| formula | symmetry | theory | volume [Å³ per atom] |
|---|---|---|---|
| tetragonal Be16InGe15As32 | P-4 | r2SCANh | 19.8 |
| orthorhombic MgAlON | Pca2_1 | hybrid DFT (HSE06) | 11.1 |